Simulation summary

Calculations on a bilayer of MoSSe (S-Mo-Se from the bottom) on MoSSe (Se-Mo-S from the bottom) in AbA AcA stacking (stacking listed bottom to top, anions in uppercase) with LDA (remark: not checked against measurements) yield an energy measured from that of the AbA BaB registry of 69.81 meV per unit cell and an interlayer distance between facing atomic planes of 3.581 angstrom.